Computed values

compound  symmetry  theory  result
CCuNa2O7S  P21/m, No. 11  r2SCAN+U  cell volume per atom 13 Å3/atom
AuBa2Ge3  P-6m2, No. 187  r2SCAN  heat of formation -0.6 eV/atom